Q: What does PBEsol give for Mn3C2(0001) surface (space group R-3c, No. 167) (4.4 Å film)?
A: The γ_surf is 2.88 J m⁻².

Task: estimate the HSE06 result for Zr2NiCu(010) surface (space group P21/m, No. 11) (8.3 Å film) (remark: doubtful: it includes the strain energy of another functional's geometry).
Answer: γ_surf 1.93 J m⁻²

Task: estimate the r2SCAN+SOC result for In2Ga2BAs5(010) surface (space group Cm, No. 8) (4.0 Å film) (remark: doubtful: it includes the strain energy of another functional's geometry).
Answer: γ_surf 0.43 J m⁻²

Q: What does r2SCAN give for TiPd2Sn(100) surface (space group I4/mmm, No. 139) (6.4 Å film)?
A: The γ_surf is 1.54 J m⁻².

Q: What does PBEsol give for the (110) surface of HgZnSSe (space group P2221) (8.1 Å film)?
A: The γ_surf is 0.26 J m⁻².

Q: What does r2SCAN+D3(BJ)+SOC give for the (001) surface of Ta5Ru6Cu (space group Immm) (13.1 Å film) (remark: doubtful: it includes the strain energy of another functional's geometry)?
A: The γ_surf is 3.10 J m⁻².

Q: What does HSE06 give for the (11-20) surface of Co3Zn (space group P-6m2) (7.5 Å film) (remark: doubtful: it includes the strain energy of another functional's geometry)?
A: The γ_surf is 1.34 J m⁻².

Task: estimate the r2SCAN+SOC result for the (101) surface of Nb4GaGe (space group P4/mcc) (10.0 Å film) (remark: doubtful: it includes the strain energy of another functional's geometry).
Answer: γ_surf 2.23 J m⁻²

Task: estimate the HSE06 result for CrNiP(001) surface (space group Pnma, No. 62) (10.0 Å film) (remark: not the ground state; doubtful: it includes the strain energy of another functional's geometry).
Answer: γ_surf 1.76 J m⁻²

Q: What does EAM (force field) give for TiW(010) surface (space group Cmme, No. 67) (6.8 Å film)?
A: The γ_surf is 1.90 J m⁻².

Q: What does vdW-DF3-opt2 give for Sc2HfIr2(11-20) surface (space group P-3m1, No. 164) (6.7 Å film) (remark: doubtful: it includes the strain energy of another functional's geometry)?
A: The γ_surf is 1.86 J m⁻².

Q: What does PBEsol give for La2YIn3Te6(010) surface (space group C2/m, No. 12) (20.0 Å film)?
A: The γ_surf is 0.53 J m⁻².

Task: estimate the HSE06 result for the (001) surface of CaMg4Au2 (space group P42/mnm) (4.4 Å film) (remark: doubtful: it includes the strain energy of another functional's geometry).
Answer: γ_surf 0.85 J m⁻²

Task: estimate the SevenNet-0 (machine-learned potential) result for ordered Cd0.5Hg0.5Se(010) surface (space group Cm, No. 8) (6.5 Å film).
Answer: γ_surf 0.21 J m⁻²

Task: estimate the PBEsol+D3(BJ)+U result for ordered Mg0.75Zn0.25O(100) surface (space group Imm2, No. 44) (3.5 Å film) (remark: doubtful: it includes the strain energy of another functional's geometry).
Answer: γ_surf 1.53 J m⁻²

Task: estimate the PET-MAD-S 1.6 (machine-learned potential) result for Pb2CdSeTe2(11-20) surface (space group P3m1, No. 156) (10.9 Å film).
Answer: γ_surf 0.30 J m⁻²

Q: What does HSE06 give for WHg2TlF6(001) surface (space group Immm, No. 71) (9.7 Å film) (remark: doubtful: it includes the strain energy of another functional's geometry)?
A: The γ_surf is 0.01 J m⁻².

Task: estimate the HSE06 result for Mg4Pt2PdAu(10-10) surface (space group R-3m, No. 166) (6.5 Å film) (remark: doubtful: it includes the strain energy of another functional's geometry).
Answer: γ_surf 1.28 J m⁻²

Q: What does HSE06 give for Nb2CN(11-20) surface (space group P63/mmc, No. 194) (7.8 Å film) (remark: doubtful: it includes the strain energy of another functional's geometry)?
A: The γ_surf is 2.55 J m⁻².

Q: What does PET-MAD-S 1.6 (machine-learned potential) give for Cd2ZnS2Te(010) surface (space group Imm2, No. 44) (4.2 Å film)?
A: The γ_surf is 0.33 J m⁻².

Q: What does r2SCAN give for MgAuCu2(100) surface (space group I4/mmm, No. 139) (7.7 Å film)?
A: The γ_surf is 1.26 J m⁻².

Task: estimate the PET-OMat-S (machine-learned potential) result for BaZnIn(010) surface (space group C2/m, No. 12) (10.0 Å film).
Answer: γ_surf 0.49 J m⁻²

Q: What does PBEsol give for BaTlSb(10-10) surface (space group P63mc, No. 186) (12.6 Å film)?
A: The γ_surf is 0.69 J m⁻².

Q: What does r2SCAN+SOC give for Mo2AlC(11-20) surface (space group R3m, No. 160) (7.5 Å film)?
A: The γ_surf is 2.52 J m⁻².

Task: estimate the r2SCAN+rVV10 result for Ir5Co4(110) surface (space group I4/mmm, No. 139) (11.0 Å film) (remark: not the ground state; doubtful: it includes the strain energy of another functional's geometry).
Answer: γ_surf 3.13 J m⁻²

Task: estimate the PET-OMAD-S (machine-learned potential) result for CaPd2GaGe(100) surface (space group P4/nmm, No. 129) (4.2 Å film).
Answer: γ_surf 0.98 J m⁻²

Task: estimate the PBEsol result for LaSc2NO2(11-20) surface (space group P-3m1, No. 164) (8.0 Å film).
Answer: γ_surf 2.04 J m⁻²

Q: What does PET-OMAD-S (machine-learned potential) give for Sc3Zr(11-20) surface (space group P-6m2, No. 187) (8.1 Å film)?
A: The γ_surf is 1.39 J m⁻².

Q: What does PBEsol give for Sc2Hf2Co3(0001) surface (space group R-3m, No. 166) (14.0 Å film)?
A: The γ_surf is 1.62 J m⁻².

Q: What does PBEsol give for Sr2ZnGeN(010) surface (space group P21/m, No. 11) (9.4 Å film)?
A: The γ_surf is 0.95 J m⁻².

Q: What does PBEsol give for ordered NaCl0.8Br0.2(110) surface (space group C2/m, No. 12) (3.8 Å film)?
A: The γ_surf is 0.35 J m⁻².

Q: What does PBEsol give for InGa2As2Sb(100) surface (space group Imm2, No. 44) (6.3 Å film)?
A: The γ_surf is 0.58 J m⁻².